Computed values

Compound, System, Functional, Remark, Work function of the bare surface [eV]
pristine Cu(111), "ordered monolayer of the thiol C11H22S (R-SH → RS* + ½ H2, R = undec-10-enyl), 5.21 molecules/nm², 2 per cell", optB88-vdW on rev-vdW-DF2 geometries, not checked against measurements; noisy by about 0.05 eV, 5.09
pristine Ta(110), "ordered monolayer of the carboxylic acid C9H18O2 (R-COOH → RCOO* + ½ H2, R = octyl), 5.21 molecules/nm², 2 per cell", rev-vdW-DF2, not checked against measurements, 5.02
pristine Mo(110), "ordered monolayer of the carboxylic acid C13H23F3O2 (R-COOH → RCOO* + ½ H2, R = 12,12,12-trifluorododecyl), 3.58 molecules/nm², 1 per cell", rev-vdW-DF2, not checked against measurements, 4.86
pristine Au(111), "ordered monolayer of the thiol C18H38S (R-SH → RS* + ½ H2, R = octadecyl), 4.58 molecules/nm², 1 per cell", r2SCAN+rVV10 on rev-vdW-DF2 geometries, not checked against measurements; without the herringbone reconstruction, 5.25